With DFT (PBEsol), we obtain for monoclinic MnCdV<sub>2</sub>O<sub>7</sub> (C2) (remark: not the ground state; doubtful: it includes the strain energy of another functional's geometry) a mixing enthalpy with respect to C2/m Mn<sub>2</sub>V<sub>2</sub>O<sub>7</sub> and C2/m Cd<sub>2</sub>V<sub>2</sub>O<sub>7</sub> of 7.342 meV per atom.